First-principles data

Crystal; Space group; Case; Theory; Remark; Computed band gap [eV]
VHf₂NbO₈; I4̄, tetragonal; -; rev-vdW-DF2; doubtful: the gap is so narrow that the bands may be crossed or inverted; 0.11
HfZr2Ti3N6; C2/m; -; r²SCAN; -; 0.00
GeSiN₂O; P2₁, monoclinic; (100) surface, film thickness 14.4 Å; r2SCAN+rVV10; -; 3.54
Cd2SSe; R3m; (11-20) surface, 6.3 Å film; PBEsol; -; 1.60